Computed values

AuAsS₄ (space group P-1, #2), V_{S}⁰ (site 2 of 4), 36-atom simulation cell by PBEsol => calculated widest gap near the Fermi level 0.775 eV, calculated gap between filled and empty levels 0.775 eV
(11-20)-oriented Li₂UN₂ surface (space group P-3m1, #164), 3.4 Å thick layer by r2SCAN => electron affinity 2.0 eV
PtNiCuAl (space group Pmmm, #47), Hᵢ⁰, 32-site supercell, all Δμ = 0 relative to the elemental phases by r2SCAN => defect formation energy 0.3 eV
Rb₃TeF (space group Pm-3m, #221) by PBEsol => volume 33 Å³/atom
Zr4AsN2S (space group P-6m2), neutral S interstitial, 32-atom cell, from the pure elements by r2SCAN+SOC (remark: doubtful: it includes the strain energy of another functional's geometry) => defect formation energy 3.8 eV
Ti₂WAl (space group P4/mmm, #123) by r2SCAN+rVV10 => volume 16 Å³/atom
Ti₄ZnGeC₂ (space group P-6m2, #187), N_{C}, 1-in-8 replacement by PBEsol => density of states within about 0.4 eV of the Fermi level 0.508 states/eV per atom
Hf₃SnS₈ (space group P2/m, #10), free-standing 2D crystal, 2-layer stack by r2SCAN+rVV10 => hole mass (harmonic mean over directions) 0.421 m_e
(001)-oriented InGaAl₂O₆ surface (space group C2/c, #15), 5.2 Å thick layer by WC => ionization energy 6.7 eV
(11-20)-oriented Mn₂IrN surface (space group P-6m2, #187), 4.0 Å thick layer by HSE06 => net moment 2.1 μB/atom
InAl₂C (space group C2/m, #12) by r2SCAN => density of states within about 0.4 eV of the Fermi level 0.121 states/eV per atom, shear modulus (Hill average) 58.59 GPa, Young's modulus (Hill average) 148.1 GPa, Poisson's ratio (Hill average) 0.264, longitudinal speed of sound in a polycrystal 6.237 km/s, transverse speed of sound in a polycrystal 3.534 km/s
chalcopyrite MgGeAs₂, Ru_{Mg}, 1-in-10 replacement by PBEsol => calculated widest gap near the Fermi level 0.365 eV, calculated gap between filled and empty levels 0.000 eV
Sc4SbS3 (space group P63/mmc), neutral Sc-on-Sb antisite, 48-atom cell by SCAN+rVV10 => density of states within about 0.4 eV of the Fermi level 0.511 states/eV per atom
HfZr₂Fe₄Co₅ (space group P1, #1) by PBEsol => energy of formation -0.3 eV/atom
Ti₄Cu₃Al (space group P4mm, #99), Mo_{Ti} (site 2 of 4), 1-in-16 replacement by r2SCAN+SOC (remark: doubtful: it includes the strain energy of another functional's geometry) => substitution energy 1.0 eV
(100)-oriented Ga₂BAs₃ surface (space group I-4m2, #119), 5.6 Å thick layer by LDA => work function 5.2 eV
(001)-oriented Sc₂SiSe surface (space group Cmcm, #63), 7.4 Å thick layer by r2SCAN => work function 3.4 eV
(100)-oriented Li₄OBr₂ surface (space group I4/mmm, #139), 9.7 Å thick layer by HSE06 => calculated band gap 5.0 eV
Pt2Ga2Al (space group P-3m1), (10-10) surface, 11.0 Å film by r2SCAN+SOC (remark: doubtful: it includes the strain energy of another functional's geometry) => surface energy 1.6 J/m2
Ta₂Co₃Cu₃ (space group Cm, #8) by HISS => calculated band gap 0.0 eV
LaY₂AlC (space group P2/m, #10), Zr_{La}, 1-in-6 replacement by PBEsol => density of states within about 0.4 eV of the Fermi level 0.528 states/eV per atom
AgCuTeO (space group P4/nmm) by r2SCAN => lattice constant a 3.788 Å, lattice constant c 10.78 Å, density 6.764 g/cm³, mean distance to the nearest neighbour 2.421 Å, shortest distance between two atoms 1.938 Å
Rb₂PdF₂Cl₂ (space group Pmm2, #25), V_{F}⁰, 28-atom simulation cell by r2SCAN => net spin moment of the cell 1 μB, largest spin moment on one atom 0.567 μB
MgMo₂Rh₃ (space group P4/mmm, #123) by MVS => density of states within about 0.4 eV of the Fermi level 0.645 states/eV per atom